Calculated properties

When Ac2CoMnO6 (Fm-3m) is calculated with r2SCAN+U, the absolute value of the nuclear quadrupole coupling constant of manganese is 0.064 MHz, the highest ν_NQR(Mn) is 0.019 MHz, the electric field gradient Vzz at Ac is 1.43 ×10²¹ V/m², the (Vxx − Vyy)/Vzz at the Ac site is 0.00, the electric field gradient Vzz at O is 7.05 ×10²¹ V/m² and the (Vxx − Vyy)/Vzz at the O site is 0.08.
We ran r2SCAN meta-GGA on CaCo2Si (R-3m) and found that its absolute value of the nuclear quadrupole coupling constant of cobalt is 44.4 MHz, its highest ν_NQR(Co) is 9.52 MHz, its electric field gradient Vzz at Si is 6.07 ×10²¹ V/m² and its (Vxx − Vyy)/Vzz at the Si site is 0.00.
We ran r2SCAN meta-GGA on Sr2CoCuSn4 (Amm2) and found that its absolute value of the nuclear quadrupole coupling constant of copper is 10.5 MHz and its highest ν_NQR(Cu) is 5.33 MHz.
We ran r2SCAN+rVV10 on RbNaTlBi (R3m) and found that its absolute value of the nuclear quadrupole coupling constant of sodium is 4.20 MHz, its highest ν_NQR(Na) is 2.10 MHz, its electric field gradient Vzz at Tl is 1.61 ×10²¹ V/m², its (Vxx − Vyy)/Vzz at the Tl site is 0.00, its electric field gradient Vzz at Bi is -7.04 ×10²¹ V/m² and its (Vxx − Vyy)/Vzz at the Bi site is 0.00.
We ran r2SCAN meta-GGA on Cs2ZnF4 (I4/mmm) and found that its absolute value of the nuclear quadrupole coupling constant of zinc is 16.6 MHz and its highest ν_NQR(Zn) is 4.99 MHz.
We ran r2SCAN meta-GGA on MnNi2AuN (P4/mmm) and found that its absolute value of the nuclear quadrupole coupling constant of nickel is 15.2 MHz, its highest ν_NQR(Ni) is 7.61 MHz, its electric field gradient Vzz at N is -2.18 ×10²¹ V/m², its (Vxx − Vyy)/Vzz at the N site is 0.03, its absolute value of the nuclear quadrupole coupling constant of nitrogen is 1.08 MHz and its highest ν_NQR(N) is 0.815 MHz.
We ran r2SCAN meta-GGA on EuGeSbO6 (P312) and found that its absolute value of the nuclear quadrupole coupling constant of antimony is 57.9 MHz, its highest ν_NQR(Sb) is 17.4 MHz, its electric field gradient Vzz at O is -8.60 ×10²¹ V/m², its (Vxx − Vyy)/Vzz at the O site is 0.62, its absolute value of the nuclear quadrupole coupling constant of oxygen is 5.32 MHz and its highest ν_NQR(O) is 1.50 MHz.
We ran r2SCAN meta-GGA on ZrNi (Pmma) and found that its absolute value of the nuclear quadrupole coupling constant of nickel is 13.8 MHz and its highest ν_NQR(Ni) is 7.24 MHz.
We ran r2SCAN+rVV10 on CsKPtP2 (Cmcm) and found that its absolute value of the nuclear quadrupole coupling constant of potassium is 3.29 MHz, its highest ν_NQR(K) is 1.65 MHz, its electric field gradient Vzz at P is 4.36 ×10²¹ V/m² and its (Vxx − Vyy)/Vzz at the P site is 0.56.
We ran r2SCAN meta-GGA on barium nitride hydride (Ba2NH) (R-3m) and found that its absolute value of the nuclear quadrupole coupling constant of nitrogen is 0.214 MHz, its highest ν_NQR(N) is 0.160 MHz, its electric field gradient Vzz at H is 0.036 ×10²¹ V/m², its (Vxx − Vyy)/Vzz at the H site is 0.00, its absolute value of the nuclear quadrupole coupling constant of hydrogen is 0.0025 MHz and its highest ν_NQR(H) is 0.0018 MHz.
When InGa2Ge (R-3m) is calculated with r2SCAN meta-GGA, the absolute value of the nuclear quadrupole coupling constant of gallium is 3.35 MHz, the highest ν_NQR(Ga) is 1.67 MHz, the electric field gradient Vzz at Ge is 4.46 ×10²¹ V/m², the (Vxx − Vyy)/Vzz at the Ge site is 0.00, the absolute value of the nuclear quadrupole coupling constant of germanium is 21.1 MHz and the highest ν_NQR(Ge) is 3.52 MHz.
We ran r2SCAN+rVV10 on NaReBr6 (C2/m) and found that its absolute value of the nuclear quadrupole coupling constant of rhenium is 372 MHz and its highest ν_NQR(Re) is 108 MHz.
When TiPd3 (P63/mmc) is calculated with r2SCAN meta-GGA, the absolute value of the nuclear quadrupole coupling constant of palladium is 100 MHz and the highest ν_NQR(Pd) is 30.1 MHz.
We ran r2SCAN meta-GGA on LaMg4Zn2 (Cmmm) and found that its absolute value of the nuclear quadrupole coupling constant of zinc is 3.83 MHz and its highest ν_NQR(Zn) is 1.09 MHz.
When Ru2ZnP (Cmcm) is calculated with r2SCAN meta-GGA, the absolute value of the nuclear quadrupole coupling constant of zinc is 3.08 MHz, the highest ν_NQR(Zn) is 0.891 MHz, the electric field gradient Vzz at P is -2.79 ×10²¹ V/m² and the (Vxx − Vyy)/Vzz at the P site is 0.03.
We ran r2SCAN meta-GGA on SrMgIn2 (Pnma) and found that its absolute value of the nuclear quadrupole coupling constant of magnesium is 3.04 MHz and its highest ν_NQR(Mg) is 0.889 MHz.